Computed values

Compound, Theory, Ionisation energy [eV]
α-As2Te3 (100), r2SCAN+rVV10, 4.87